Simulation summary

Task: estimate the r2SCAN result for zinc on the aluminum site (ZnAl) (11-fold site) in Al5PdZr (No. 123) (1 out of 20).
Answer: substitutional energy -0.04 eV